In the lab, AlP (F-43m) shows a band gap of 2.45 eV (300 K). cubic AlP was studied in HSEsol, where its theoretical E_gap equals 2.17 eV.